[ωB97M-V//PBE0-D3(BJ)] gas-phase reaction WBr6 + H2O → WBr5(OH) + HBr (remark: not checked against measurements): reaction enthalpy at 298 K = -19.2 kJ/mol, Gibbs energy of reaction at 298 K and 1 bar = -26 kJ/mol, Gibbs energy of reaction at 500 K and 1 bar = -32 kJ/mol, Gibbs energy of reaction at 700 K and 1 bar = -38 kJ/mol
[CCSD(T)//PBE0-D3(BJ)] gas-phase reaction As(OMe)3 + H2O → As(OH)(OMe)2 + MeOH (remark: not checked against measurements): reaction enthalpy at 298 K = 3.0 kJ/mol